Simulation summary

Pb<sub>2</sub>OICl (Cmme) by r2SCAN+rVV10 => mean atoms-in-molecules (AIM) basin volume for Pb 24.5 Å³, mean atoms-in-molecules (AIM) basin volume for O 14.5 Å³, mean atoms-in-molecules (AIM) basin volume for I 45.5 Å³, mean atoms-in-molecules (AIM) basin volume for Cl 25.6 Å³